Calculations on BaNb$_2$O$_6$Ta$_2$ [P4/mmm] with DFT-r2SCAN yield a calculated bandgap energy of 0.00 eV. With DFT-HSE06, we obtain for AlInSeTe$_3$Zn [P1] a calculated bandgap energy of 2.04 eV.